Computed values

Al diffusion along the Σ13 (510)[001] symmetric tilt grain boundary in fcc Cu by DFT-PBEsol (remark: the same calculation in r2SCAN missed its lab check) -> E_m of the substitutional Al–Cu vacancy pair along [001] 0.82 eV, E_m of the substitutional Al–Cu vacancy pair along [1-50] 1.64 eV, E_m of the Al interstitial/interstitialcy along [001] 0.55 eV